First-principles data

Formula & Space group & System & Functional & Remark & Result \\
\hline
indium gallium aluminum nitride (InGa₃Al₂N₆) & Cm, #8 & neutral Vac_N (next to 1 Al and 3 Ga), relative to the pure elements, supercell of 24 atoms & DFT (PBE) & - & E_form 3.74 eV \\
strontium titanium tin oxide (Sr₂TiSnO₆) & C2/m, #12 & neutral Vac_O (5-fold site), relative to the pure elements, supercell of 30 atoms & MACE-MPA-0 (machine-learned potential) & - & E_form 4.24 eV \\
Ga₄AlAs₂PSb₂ & Cm, #8 & - & DFT-LDA & - & heat of formation -0.26 eV/atom \\
O3-NaTiO₂ & - & (112̄0) surface, thickness t = 9.0 Å & DFT (PBE) & - & density of states N(E) averaged over approximately EF ± 0.2 eV 0.320 states/eV per atom \\
titanium monosulphide & P6̄m2, #187 & (112̄0) surface, thickness t = 6.5 Å & SevenNet-l3i5 (machine-learned potential) & - & surface formation energy 1.36 J/m2 \\
yttrium manganese silicide (YMnSi) & P4/nmm, #129 & (100) surface, thickness t = 9.7 Å & r2SCAN meta-GGA & doubtful: it includes the strain energy of another functional's geometry & surface formation energy 1.70 J/m2 \\
diarsenic triselenide & - & neutral Se_As (6-fold site) in a sheet, 30-site supercell, μ_Se at the Se-rich limit & DFT (PBE) & doubtful & E_form 0.92 eV \\
Al₄P₂AsSb & Pm, #6 & - & r2SCAN meta-GGA & - & calculated electronic band gap 0.86 eV \\
cobalt nickel silicide (Co₂NiSi₆) & P3̄m1, #164 & In_Si (next to 1 Co and 3 Ni), x_In = 4.17% & DFT (PBE) & - & unit cell dimension a 3.829 Å; lattice parameter c 9.373 Å; ⟨d⟩ from the doped site to its 4 NNs 2.485 Å; atomic volume change ΔΩ/Ω0 2.296 % \\
MoPb₂ intermetallic & P6₂22, #180 & (0001) surface, thickness t = 15.1 Å & r2SCAN meta-GGA & - & electron work function 4.12 eV \\
langasite-type Ba₃Zn₃P₂TeO₁₄ & - & - & HSE06@PBE & - & calculated largest gap near EF 4.685 eV; calculated E_LUMO − E_HOMO 4.685 eV \\
yttrium scandium indium nitride (YSc₂InN₄) & I4̄m2, #119 & C_N (next to 1 In, 3 Sc and 2 Y), substituted fraction x = 1/16 & r2SCAN meta-GGA & - & energy of substitution 3.92 eV \\